Calculated properties

YSb3O9 [Cmcm] | r2SCAN | effective electron mass in the a direction 0.37 m_e | electron effective mass along the c axis 0.38 m_e | me* along b 0.39 m_e
AgAsS2 [C2/c] | r2SCAN | electron effective mass at 7° from the a axis 0.23 m_e | me* along b 0.33 m_e | conduction-band effective mass at 7° from the normal to the (001) plane 1.1 m_e
YCa2NaBr8 [P2/m] | r²SCAN+rVV10 | electron effective mass me* at 20° to [10−1] 2.0 m_e | me* along b 3.3 m_e | electron effective mass me* at 23° to [101] 7.3 m_e
ScRbAs2O7 [P2_1/c] | r2SCAN | electron effective mass along the c axis 0.56 m_e | effective electron mass along a* 0.63 m_e | me* along b 0.66 m_e
GaAgSrF6 [P-31c] | r2SCAN | me* (∥ ab) 0.53 m_e | electron effective mass along the c axis 0.57 m_e
Mn2Rb3Cl2F5 [I4/mmm] | r²SCAN+U | me* (∥ ab) 0.51 m_e | electron effective mass along the c axis 0.44 m_e
NaAg(CN)2 [C2/c] | r2SCAN | me* along b 0.48 m_e | effective electron mass in the a direction 0.48 m_e | out-of-plane (⊥ ab) electron effective mass m* 2.6 m_e
AlTlRb2Sb2 [Ibam] | r²SCAN+rVV10 | effective electron mass in the a direction 0.20 m_e | electron effective mass along the c axis 0.33 m_e | me* along b 8.1 m_e
Th4Cm3O14 [C2/m] | r2SCAN | me* along b 4.0 m_e | electron effective mass me* at 7° to [10−1] 13 m_e | conduction-band effective mass at 26° from the normal to the (001) plane 29 m_e
Ti3Fe7O15 [Cc] | r²SCAN+U | me* along b 6.7 m_e | effective electron mass in the a direction 13 m_e
Cs2NaScP2 [Ibam] | r²SCAN+rVV10 | electron effective mass along the c axis 0.32 m_e | effective electron mass in the a direction 0.63 m_e | me* along b 1.1 m_e
Sr2V3O9 [P21/c] | r²SCAN+U | electron effective mass along the c axis 1.2 m_e | me* along b 17 m_e
Mn2MgO4 [P2_1] | r²SCAN+U | me* along b 1.1 m_e | electron effective mass me* at 25° to [101] 1.2 m_e | electron effective mass me* at 4° to [10−1] 14 m_e
SrRa4H10 [R-3m] | r2SCAN | me* (∥ ab) 0.47 m_e | electron effective mass along the c axis 0.56 m_e
RbSnF5 [C2/c] | r2SCAN | electron effective mass along the c axis 0.66 m_e | effective electron mass along a* 0.91 m_e | me* along b 0.94 m_e
Cs2ZrBr4Cl2 [C2/m] | r²SCAN+rVV10 | me* along b 1.1 m_e | electron effective mass me* at 25° to [101] 10 m_e | electron effective mass me* at 14° to [10−1] 21 m_e
KZnInBr4 [P21/m] | r²SCAN+rVV10 | electron effective mass me* at 5° to [10−1] 0.53 m_e | me* along b 0.71 m_e | electron effective mass me* at 10° to [101] 1.4 m_e
C3H8ON2 [P2_12_12] | r²SCAN+rVV10 | me* along b 0.90 m_e | effective electron mass in the a direction 1.1 m_e | electron effective mass along the c axis 1.4 m_e
RbLi2YBr6 [R3] | r²SCAN+rVV10 | me* (∥ ab) 12 m_e | electron effective mass along the c axis 6.0 m_e
Ra3P6O6N8 [P-3] | r2SCAN | me* (∥ ab) 0.53 m_e | electron effective mass along the c axis 0.42 m_e
BaGa2Ge2O8 [P21/c] | r2SCAN | me* along b 0.42 m_e | effective electron mass m*e (⊥ to that direction) 0.44 m_e
C11H5N3O4 [P-1] | r²SCAN+rVV10 | effective electron mass at 4° to the c direction 2.9 m_e | conduction-band effective mass 4° off the ac-plane normal 10 m_e | conduction-band effective mass 10° off the bc-plane normal 26 m_e
RbCO2F [P2_1/m] | r2SCAN | electron effective mass me* at 24° to [101] 0.54 m_e | effective mass of electrons in the [10−1] direction 0.68 m_e | me* along b 0.72 m_e
Zn2MnSiO6H2 [P2_1/c] | r²SCAN+U | electron effective mass at 2° from the a axis 0.50 m_e | effective electron mass m*e (⊥ to that direction) 0.40 m_e